A Zn atom (bonded to 5 O at 2.03 to 2.21 Å; 6.7 Å into the amorphous InGaZnO4 from the interface) in a stack of bilayer model 2 of a-SiO₂ on top of a-InGaZnO₄ was studied in PBEsol ΔSCF on HSE06 geometries (remark: atoms' shifts narrowly missed their lab check; one small model of the interface), where its core-level Zn 2p binding-energy shift (relative to the mean line inside the amorphous InGaZnO4) equals 0.05 eV, its initial-state part of the Zn 2p shift (relative to the mean line inside the amorphous InGaZnO4) equals -0.02 eV and its final-state (screening) part of the Zn 2p shift (relative to the mean line inside the amorphous InGaZnO4) equals 0.07 eV.